DFT results

compound; case; theory; remark; result
GaN(10-10), with one F on each top Ga and one H on each top N; "Hf atom (in Cl4Hf; bonded to 4 Cl, and to 2 F of the surface) of reacted HfCl4 (turned into Cl4FHf (with F from the slab, on F and Ga)), θ = 1.01 nm⁻²"; HSE06 ΔSCF on r2SCAN+rVV10 geometries; "its lab check passed, but had no case like this; its calibration, in a metal, may not carry over; other products may be lower; less sure for a transition metal in a compound"; Hf 4f7/2 core ionization energy (relative to the vacuum level of the surface with no adsorbate, calibrated using one experimental peak) 23.09 eV
fourth transition state in the aqueous cleavage of the Ge-O bond of GeF3-OSi(OH)3 (a cluster model of a silicate of Ge) by water; "3 further explicit waters, in pure water, associative path; at this point: H transfer"; B3LYP-D4/C-PCM; -; "Ge-O bond distance (bond to the leaving group) 2.192 angstrom; absolute value of the imaginary frequency 376 cm^-1"
amorphous InGaZnO_x (In/Ga/Zn molar ratio 2/3/1); "Ga atom (bonded to 4 O; 3.86 Å from the defect) at an O vacancy (charge +2; the missing O was bonded to 1 In and 2 Ga; nearest metals Ga at 2.0 Å, In at 2.0 Å, Ga at 3.0 Å, Ga at 3.1 Å and Ga at 3.5 Å)"; r2SCAN; "not checked against measurements; a learned potential made the glass; without the cell's charged background, about 0.2 eV higher per unit of positive charge; with the core hole its sign may differ"; "initial-state contribution to the Ga 1s binding energy shift from the average over Ga atoms in the defect-free film -0.39 eV; initial-state Ga 1s core-level binding energy shift relative to the same atom in the defect-free structure 0.00 eV"
on Rh(100), the step SiH3OC(CH3)(CHC(CH3)(O))(a) → acac(a) + SiH3(a); acac: acetylacetonate; r2SCAN+rVV10//rev-vdW-DF2; "the same calculation in rev-vdW-DF2 missed its lab check; it probably has a faster way to split; only an estimate, as no saddle converged; a reactant or product has no intact minimum"; TS energy vs. gas-phase reactant -1.34 eV